| Formula | Symmetry | Case | Method | Remark | Result |
|---|---|---|---|---|---|
| Bi2OS2 | P4/nmm | S on Bi's site, site 2c at 0.25 0.25 0.63 | r2SCAN+rVV10 with HSE06 band edges | - | ZPL energy for hole capture by the -1 charge state 0.77 eV; lattice relaxation energy for hole capture by the -1 charge state 0.51 eV; average phonon energy for hole capture in charge state -1 22 meV; Huang–Rhys factor S (lower bound, hole capture, q = -1) 23.8; classical nonradiative hole-trapping barrier (defect charge -1 before capture) 0.03 eV |
| tetragonal Ca₂NiO₄ | I4/mmm | - | DFT (r2SCAN) | - | first-neighbor distance r(Ni–O) 1.84 Å; first-neighbor distance r(Ca–O) 2.28 Å |
| BaGeSi3O9 | P-6c2 | O vacancy, site 6k at 0.41 0.26 0.25 | r2SCAN with HSE06 band edges | further charges may be stable | zero-phonon line energy E_ZPL for capture of an electron by the defect with charge +1 3.45 eV; lattice relaxation energy for electron capture by the +1 charge state 2.65 eV; average phonon energy for electron capture in charge state +1 42 meV; S (Huang–Rhys, lower bound) for e⁻ capture at q = +1 62.7; classical electron capture barrier ΔEb (initial charge +1) 0.06 eV |
| cubic ZnIn2S4 | Fd-3m | interstitial S, in the growth that favours it most | r2SCAN with HSE06 band edges | further charges may be stable | formation energy with the Fermi level at midgap 1.90 eV |
| hexagonal As₇Ni₁₂Y₂(0001) surface | P6̄ | outermost layer YNi₆As₄, subsurface YNi₆As₃ and, on the other side, outermost layer YNi₆As₃, subsurface YNi₆As₄ | DFT (r2SCAN) | - | mean specific surface energy 1.36 J m⁻²; mean direction-averaged surface stress (tensile positive) 1.6 N/m |
| orthorhombic BeKO₄P | Pna2₁ | interstitial H (Hᵢ) | DD-RSH-CAM | - | transition level (+/-) above Ev 6.32 eV; transition level (+/-) below Ec 3.81 eV |
| Cd3SiO5 | P4/nmm | Cr on Cd's site, site 2c at 0.25 0.25 0.46 | r2SCAN with HSE06 band edges | further charges may be stable | N_unpaired (q = +3) 1; N_unpaired (q = +2) 2; N_unpaired (q = +1) 3 |
| Cu2MgSnS4 | I-42m | Mg on Cu's site, in the growth that favours it most | r2SCAN with HSE06 band edges | further charges may be stable | defect formation energy at the valence band maximum (q = +1) -0.28 eV |
| triclinic RbS₂Sb | P1̄ | Sn incorporated on the Sb sublattice (SnSb), Wyckoff position 2i (0.28, 0.99, 0.59) | hybrid DFT (HSE06) | further charges may be stable | transition level (+/-) above Ev 1.11 eV; transition level (+/-) below Ec 1.59 eV |
| V₀.₂₃₃W₀.₇₆₇B | Cmcm | random solid solution | DFT (r2SCAN) | - | heat of mixing -28.1 meV atom⁻¹; ΔH_mix/[x(1 − x)] -0.315 eV per shared site; ρ 13.52 g/cm³; excess volume relative to Vegard's law 0.4 % |
| rhombohedral N₃ScW(112̄0) surface | R3c | outermost layer a half-occupied layer of N, subsurface a half-occupied layer of N and N, from the bulk band edges | DFT (r2SCAN) | - | EA 4.7 eV |
| monoclinic Li₂S₃Sn(133̄) surface | C2/c | outermost layer Li2S3Sn, subsurface Li2S3Sn | DFT (r2SCAN) | - | scalar surface stress ½ Tr f (positive if tensile) 0.8 N/m |
| tetragonal ordered Sr₀.₈Ca₀.₂O(110) surface | I4/m | outermost layer SrO, subsurface SrO and CaO | DFT (r2SCAN) | - | occupied surface-state energy referenced to the valence band top 0.22 eV; unoccupied surface-state position below the conduction band edge 0.93 eV; scalar surface stress ½ Tr f (positive if tensile) 1.0 N/m |
| wolframite-type InO₄V | - | vanadium vacancy (Vac_V) | r2SCAN with HSE06 band edges | further charges may be stable | acceptor level (0/-) above Ev 1.49 eV; acceptor level (0/-) below Ec 1.55 eV; transition level (-/5-) above Ev 2.31 eV; transition level (-/5-) below Ec 0.73 eV |
| rhombohedral F₆NiRh(0001) surface | R3̄ | outermost layer 3 F, subsurface Rh, from the bulk band edges | hybrid DFT (HSE06) | - | E_vac − E_VBM 10.3 eV |
| rhombohedral Sn₃Sr | R3̄m | dilute solid solution of cobalt | DFT (r2SCAN) | it replaces Sn; with a chemical potential of 0.0 eV for the replaced atom | solution energy relative to the elemental solute 1.34 eV |